First-principles data

We ran DFT (PBEsol) on rhombohedral intermetallic BaPdAgCd (R3m) and found that its lowest ω_opt(Γ) (< 0 if imaginary) is 55.15 cm⁻¹, its phonon resistivity ρph perpendicular to c at room temperature is 13.59 micro-ohm cm, its phonon contribution to the c-axis resistivity at room temperature is 42.89 micro-ohm cm, its electron-phonon coupling constant λ is 0.320 and its electron MFP at room temperature is 9.948 nm.
When tetragonal intermetallic HfCuGa5 (P4/mmm) is calculated with PET-OMat-S (machine-learned potential), the K0 is 85 GPa.